Computed values

1. Si, C–N complex (Cᵢ–Nᵢ), charge -1, Cs symmetry, local vibrational mode: the highest of 6, mainly a stretch of Si-C: RPBE at r2SCAN's lattice ω_harm (64-site cell, 1 k-point) 1130 cm^-1